r2SCAN+rVV10 run on AlGaN₂(010) on top of ZrN(100) (remark: an idealized interface; this method failed its lab check) finished: inverse interface capacitance with relaxed ions = -1.5 m²/F, added equivalent oxide thickness with relaxed ions = -0.5 Å
r2SCAN+rVV10 run on ScAl₃N₄(010) on top of Au(111) (remark: an idealized interface; this method failed its lab check) finished: inverse interface capacitance with relaxed ions = -1.2 m²/F, added equivalent oxide thickness with relaxed ions = -0.4 Å
r2SCAN+rVV10 run on CaF₂(110) on top of Ta(110) (remark: an idealized interface; this method failed its lab check) finished: inverse interface capacitance with relaxed ions = -1.7 m²/F, added equivalent oxide thickness with relaxed ions = -0.6 Å
r2SCAN+rVV10 run on CaZrO₃(100) on top of RuO₂(100) (remark: an idealized interface; this method failed its lab check) finished: inverse interface capacitance with relaxed ions = 0.6 m²/F, added equivalent oxide thickness with relaxed ions = 0.2 Å
r2SCAN+rVV10 run on Pmc21 ScAlN2(110) on Im-3m Fe(110) (remark: an idealized interface; this method failed its lab check) finished: inverse interface capacitance with relaxed ions = -0.9 m²/F, added equivalent oxide thickness with relaxed ions = -0.3 Å
r2SCAN+rVV10 run on SiO₂(100) [I4̄2d] on top of NiAl(110) (remark: an idealized interface; this method failed its lab check) finished: inverse interface capacitance with relaxed ions = -1.2 m²/F, added equivalent oxide thickness with relaxed ions = -0.4 Å
r2SCAN+rVV10 run on tetragonal ZrO₂(101) on top of Pt(111) (remark: it rests on a soft mode; an idealized interface; this method failed its lab check) finished: inverse interface capacitance with relaxed ions = 0.4 m²/F, added equivalent oxide thickness with relaxed ions = 0.1 Å
r2SCAN+rVV10 run on La₂Zr₂O₇(110) on top of Ir(110) (remark: an idealized interface; this method failed its lab check) finished: inverse interface capacitance with relaxed ions = 2.5 m²/F, added equivalent oxide thickness with relaxed ions = 0.9 Å
r2SCAN+rVV10 run on YOF(0001) on top of HfN(100) (remark: an idealized interface; this method failed its lab check) finished: inverse interface capacitance with relaxed ions = -0.4 m²/F, added equivalent oxide thickness with relaxed ions = -0.1 Å
r2SCAN+rVV10 run on SrF₂(110) on top of Ag(110) (remark: an idealized interface; this method failed its lab check) finished: inverse interface capacitance with relaxed ions = 1.3 m²/F, added equivalent oxide thickness with relaxed ions = 0.4 Å
r2SCAN+rVV10 run on YOF(0001) on top of MoS₂ monolayer (remark: an idealized interface; this method failed its lab check) finished: inverse interface capacitance with relaxed ions = 10.6 m²/F, added equivalent oxide thickness with relaxed ions = 3.7 Å
r2SCAN+rVV10 run on cubic ZrO₂(110) (distorted by relaxation) on top of Au(110) (remark: it rests on a soft mode; an idealized interface; this method failed its lab check) finished: inverse interface capacitance with relaxed ions = 1.4 m²/F, added equivalent oxide thickness with relaxed ions = 0.5 Å
r2SCAN+rVV10 run on LaOF(001) on top of MoS₂ monolayer (remark: an idealized interface; this method failed its lab check) finished: inverse interface capacitance with relaxed ions = 4.1 m²/F, added equivalent oxide thickness with relaxed ions = 1.4 Å
r2SCAN+rVV10 run on BeO(101̄0) on top of Rh(100) (remark: an idealized interface; this method failed its lab check) finished: inverse interface capacitance with relaxed ions = -1.0 m²/F, added equivalent oxide thickness with relaxed ions = -0.4 Å
r2SCAN+rVV10 run on P31c Si3N4(10-10) on Fm-3m Pd(110) (remark: an idealized interface; this method failed its lab check) finished: inverse interface capacitance with relaxed ions = -2.1 m²/F, added equivalent oxide thickness with relaxed ions = -0.7 Å
r2SCAN+rVV10 run on rhombohedral Ga₂O₃(0001) on top of Cu(111) (remark: an idealized interface; this method failed its lab check) finished: inverse interface capacitance with relaxed ions = -1.8 m²/F, added equivalent oxide thickness with relaxed ions = -0.6 Å
r2SCAN+rVV10 run on P63mc BeO(11-20) on Im-3m W(100) (remark: an idealized interface; this method failed its lab check) finished: inverse interface capacitance with relaxed ions = -0.9 m²/F, added equivalent oxide thickness with relaxed ions = -0.3 Å
r2SCAN+rVV10 run on a-SiO₂ on top of 3C-SiC(100), slab 1 of 3 (remark: an idealized interface; not checked against measurements) finished: inverse interface capacitance with relaxed ions = 5.1 m²/F, added equivalent oxide thickness with relaxed ions = 1.7 Å